[SevenNet-l3i5 (machine-learned potential)] NiCo₂SiGe (No. 187), -1.5% (0001) biaxial strain: total energy per atom referenced to zero strain = 4.586 meV/atom, half-trace of the in-plane stress tensor (compression negative) = -4.073 GPa
[DFT-PBEsol] silicon dioxide (No. 56), +0.8% (100) biaxial strain: total energy per atom referenced to zero strain = 1.017 meV/atom, half-trace of the in-plane stress tensor (compression negative) = 1.544 GPa